Simulation summary

Within DFT (r2SCAN), an O atom (bonded to 1 In and 2 Ga; 3.68 Å from the defect) at an O vacancy (charge 0; the missing O was bonded to 2 In and 1 Zn; nearest metals Zn at 1.6 Å, In at 1.9 Å, In at 2.5 Å, Ga at 3.0 Å and Ga at 3.5 Å) in low-density a-InGaZnO₄ model with ρ = 4.75 g·cm⁻³ (remark: such values missed their lab check; a learned potential made the glass) is found to have a ¹⁷O C_Q of 5.71 MHz and an EFG tensor asymmetry of 0.52.